Crystal; System; Functional; Remark; Energy of the heaped or upright form less the flat-lying form [eV]
tungsten cluster (n = 4) on a bare TiN(100) substrate; unreacted with the surface; PBEsol; the same calculation in r2SCAN+rVV10 missed its lab check; 2.36